Hf1 N4 Ti2 Zr1 (Cmmm) / TM / formation energy -1.8 eV per atom
Ba1 H1 Sb1 (R3m) / r2SCAN-L / mean electron effective mass 0.41 electron masses
Fe1 Ga2 Te4 (P-42m) / DFT (LDA) (remark: not the ground state) / density of states within about 0.2 eV of the Fermi level 0.486 states/eV per atom / spin polarisation near the Fermi level -75.06 % / largest spin moment on one atom 3.272 μB
Ca2Au3 (P-3m1) / WC / lowest optical phonon at the zone centre (negative if imaginary) 58.72 cm⁻¹
Hf2 N2 S1 (P-3m1), under an applied pressure of 4 GPa / HSEsol / calculated band gap 1.6 eV
stannite-type CuMn2InSe4, (001) biaxial strain, ε = -0.75% / hybrid DFT (HSE06) / volume 25 Å³ per atom
Al1 Cu2 O4 Sc1 (R-3m), m/n superlattice, m = 1, n = 1 / PET-MAD-S 1.6 (machine-learned potential) / mean lattice thermal conductivity at 300 K 19.06 W/(m K) / lattice thermal conductivity across the c axis at 300 K 16.02 W/(m K) / lattice thermal conductivity along the c axis at 300 K 25.14 W/(m K) / mean lattice thermal conductivity at 300 K with a single isotope of each element 19.34 W/(m K)
LuTaO4 (Cmcm) / DFT (r2SCAN) (remark: without LO-TO splitting) / highest zone-center phonon frequency 916 cm⁻¹
Li2O (Pnma) / rigid-ion Morse (force field) / energy relative to the Fm-3m structure 59.79 meV/atom
Ga-III (I4/mmm) / r2SCAN+SOC / resistivity times mean free path, ρλ (in the basal plane) 5.715 10⁻¹⁶ Ω m² / resistivity times mean free path, ρλ (along c) 4.982 10⁻¹⁶ Ω m²
Rb2 S1 Sb2 Se1 Te2 (P1) / MS-B86bl / formation energy -0.6 eV per atom
B3 Ca5 F1 O9 (Cm), +1.5% uniaxial deformation along [010] / HSE06+BSE / refractive index at 589 nm with excitons 1.750